Simulation summary

r²SCAN-D4/SMD//B3LYP-D4 gives the wet-etch step in which liquid water breaks the Si-C bond of Si(CH2SiH3)2F-CH2SiH3 (cluster model for SiC or SiCO) (3 additional explicit water molecules, pure water, associative mechanism) (remark: this method missed its lab check) a G(reactant complex) − G(separated reactants) at 25 °C of 21.3 kJ/mol, a Gibbs free energy change at 25 °C from the separated reactants to transition state 1 (Si-O bond-forming step) of 114.2 kJ/mol, a ΔG for forming the first intermediate, an adduct, from the separate reactants at 25 °C of 103.4 kJ/mol, a ΔG(separated reactants → adduct Int2) at 25 °C of 103.0 kJ/mol, a Gibbs energy of the third transition state relative to the separated reactants (Si-C breaks and 2 H transfers, 25 °C) of 169.5 kJ/mol and a ΔG of the product complex vs. separated reactants (25 °C) of -73.0 kJ/mol.